DFT results

At the r²SCAN ΔSCF on HSE06 geometries level, an O atom (bonded to 1 H at 0.97 Å and 1 Ge at 1.73 Å with an angle of 110°; 4.0 Å into the amorphous GeO2 from the interface) in a stack of Ge(001) with an overlayer of GeO₂ (model 2) (remark: atoms' shifts narrowly missed their lab check; one small model of the interface) shows an O 1s core-level shift with respect to the mean binding energy in the a-GeO₂ interior of -0.02 eV.

According to r²SCAN ΔSCF, the Si_Ga–V_Ga complex in InGaZnO₄ [P2/m, No. 10] (Ga and Zn ordered in rows, charge -2, atom: O with 1 Si at 1.60 Å and 2 Zn at 1.95 to 2.15 Å, 1.6 Å from the defect) (remark: such values missed their lab check) has an O 1s binding energy shift with respect to the corresponding site in the pristine bulk of -0.72 eV, a ΔEB(O 1s) relative to the perfect-crystal O site average of -0.45 eV, an O 1s BE shift due to initial-state effects, relative to the same lattice site in the pristine bulk of -1.23 eV and a final-state contribution to the O 1s core-level shift relative to the same site in the perfect crystal of 0.51 eV.

According to r²SCAN ΔSCF, Siᵢ in quartz (SiO₂) [P3₂21, No. 154] (charge +2, atom: O with 3 Si at 1.74 to 1.78 Å, 1.8 Å from the defect) (remark: such values missed their lab check) has a binding-energy shift of the O 1s photoemission peak from its position in the defect-free material of 3.57 eV, an initial-state contribution to the O 1s core-level shift relative to the perfect crystal of 3.92 eV and a final-state relaxation contribution to the O 1s BE shift from the perfect-lattice value of -0.35 eV.

According to PBEsol ΔSCF on HSE06 geometries, an O atom (bonded to 2 Si at 1.60 to 1.68 Å with an angle of 154°; 2.5 Å from the defect's centre; 0.3 Å into the amorphous SiO2 from the interface) at a regular Si-Si bond with added F (charge -1; 1.2 Å into the Si from the interface) in a stack of crystalline Si(001) with a nitrided SiO₂ overlayer (remark: atoms' shifts narrowly missed their lab check; one small model of the interface; atoms move off their sites) has an O 1s BE shift vs. the same atom without the defect of -0.66 eV, an initial-state contribution to the O 1s core-level shift relative to the same atom without the defect of -0.66 eV and a ΔEB^final(O 1s), screening term only, vs. the same atom without the defect of 0.00 eV.